Calculations on the point defect Li_{Ti} in tetragonal PbTiO3 in P4mm, No. 99 (1 of 6 replaced) with SCAN+rVV10 (remark: doubtful: it includes the strain energy of another functional's geometry) yield a substitution energy of 8.59 eV.